Formula & Space group & Functional & Theoretical least direct gap [eV] \\
\hline
Ag6RuF12 & R-3 & HSE06 & 0.20 \\
Na3Y3TcO8 & R-3m & HSE06 & 3.71 \\